DFT results

compound	system	functional	remark	Hf 4f7/2 chemical shift referenced to the substrate's own Hf 4f7/2 line [eV]
amorphous HfO2 bearing 6.7 OH groups per square nanometer	Hf atom (in Cl2Hf; bonded to 2 Cl, and to 4 O of the surface) of the adsorbed product of the step O-H* + O-HfCl3* → (O)2HfCl2* + HCl (earlier: HfCl4 binds at O-H and loses Cl as HCl), adsorbed at an areal density of 0.84/nm²	PBEsol ΔSCF on r²SCAN+rVV10 geometries	its lab check passed, but had no case like this; one small patch, and a learned potential made the glass; the product may have lower forms; less sure for a transition metal in a compound	0.45